{"formula": "zircon-type ZrSiO4", "case": "La–La defect pair (La_Zr–La_Zr), charge +2, spin 2, about C2 symmetry, nucleus: O with 1 Si at 1.66 Å, 1 Zr at 2.15 Å and 1 La at 2.73 Å, 5.14 Å from the atom with the most spin, mean of 2 alike", "xc": "PBEsol on HSE06 geometries", "remark": "the defect's images may have set the spin's place", "Fermi contact hyperfine coupling a_iso of ¹⁷O [MHz]": -8.93, "uniaxial hyperfine constant b of the oxygen-17 nucleus (A∥ = a + 2b) [MHz]": -13.8, "¹⁷O C_Q [MHz]": -4.94, "N↑ − N↓ in the atom's Voronoi cell [electrons]": 0.365}
{"formula": "gas-phase ligand exchange between ZrH3Cl and SiH4 to form ZrH4 and SiH3Cl", "xc": "ωB97M-V//ωB97X-D3(BJ)", "remark": "not checked against measurements", "enthalpy change of the reaction at 298 K [kJ/mol]": 134.9, "Gibbs free energy of reaction at 100 °C and 1 bar [kJ/mol]": 135.4, "Gibbs free energy of reaction at 200 °C and 1 bar [kJ/mol]": 135.5, "Gibbs free energy of reaction at 300 °C and 1 bar [kJ/mol]": 135.6, "Gibbs free energy of reaction at 400 °C and 1 bar [kJ/mol]": 135.7}
{"formula": "reaction Rh(acac)3* + O* → Rh(CH3C(O)CHC(CH2)O)(acac)2* + OH* on Rh(211) precovered with 5.6 O per nm²", "case": "1.78 nm² cell, acac: acetylacetonate", "xc": "optB88-vdW//rev-vdW-DF2", "remark": "the same calculation in rev-vdW-DF2 missed its lab check on clean surfaces' barriers; the layer rearranges into a higher form than its reference, and a lower one may exist", "barrier height from the separately adsorbed reactants [eV]": 1.21}
{"formula": "cubic Y2O3", "sg": "Ia-3", "case": "Hf on Y's site next to a vacancy of O, in its lowest form at each charge", "xc": "HSE06", "remark": "the supercell may bias an open shell's anisotropy; not checked against measurements", "hydrostatic strain-induced shift in formation energy for charge state q = 0 at ΔV/V = -1.5% [meV]": -68, "hydrostatic strain-induced shift in formation energy for charge state q = 0 at ΔV/V = +1.5% [meV]": 60, "ΔE_f at -2% biaxial strain in the (001) plane, lowest-energy defect orientation, q = 0 [meV]": -124, "ΔE_f at +2% biaxial strain in the (001) plane, lowest-energy defect orientation, q = 0 [meV]": 74, "formation energy at -1% strain under [110] uniaxial stress relative to the unstrained crystal, charge state 0, energetically most favourable orientation [meV]": -43, "formation energy at +1% strain under [110] uniaxial stress relative to the unstrained crystal, charge state 0, energetically most favourable orientation [meV]": -10}
{"formula": "tungsten mononitride (WN)", "sg": "Pm-3m", "case": "S at an interstitial site (S_i), S_N plus the kicked-out N atom, p_S2 = 1 bar, competing compounds not considered", "xc": "RPBE on rescaled r²SCAN geometries", "remark": "not checked against measurements; the lowest interstitial has a host atom off its site, which may take a high barrier to reach; in the undisturbed crystal it would dissolve less, bind to vacancies more strongly and perhaps move faster", "log₁₀ solubility of S (S/host atomic ratio) at 100 °C": -41.2, "log₁₀ solubility of S (S/host atomic ratio) at 400 °C": -25.0, "log₁₀ solubility of S (S/host atomic ratio) at 800 °C": -17.4}
{"formula": "β-Si3N4(10-10) with 4.5 NH2 and 4.5 NH per nm²", "case": "band of the C-H stretch of CH3 bonded to N (the lower in wavenumber of 2 such; 3 modes per cell) at the reacting site after the step N-H* + Hf(NMe2)4 → N-Hf(NMe2)3* + HNMe2, 1.3 nm² cell", "xc": "rev-vdW-DF2", "remark": "not checked against measurements; the product may have lower forms", "infrared intensity per cell for polarization perpendicular to the surface [km/mol]": 43}
{"formula": "(101) surface of α-cristobalite SiO2 with 4.9 Q³ silanols/nm²", "case": "band of the antisymmetric B-O stretch of OH bonded to B (one mode per cell) at the reacting site before the step B-O-H* + HfCl4 → B-O-HfCl3* + HCl (earlier: BCl3 binds at O-H and loses Cl as HCl, then H2O replaces the grafted group's Cl with OH, releasing HCl (twice)), lateral cell size 1.6 nm²", "xc": "r²SCAN+rVV10", "mean internuclear distance r of the bonds taking part in the stretch [Å]": 1.371, "axial component of the bond's Cartesian interatomic force constant [eV/Å²]": 28.7}
{"formula": "TiN(111), with a full layer of NH in the places of the next N", "case": "reaction N-Ti(C5H5)(NMe2)2* + NH3 → N-Ti(C5H5)(NH2)(NMe2)* + HNMe2 (co-reactant's ligand exchange; following N-H* + TiCp(NMe2)3 → N-Ti(C5H5)(NMe2)2* + HNMe2; the grafted Ti is bonded to one N of the surface), 0.93 nm² slab cell", "xc": "r²SCAN+rVV10", "interatomic distance of the newly created Ti-N bond in the reaction product [Å]": 1.90}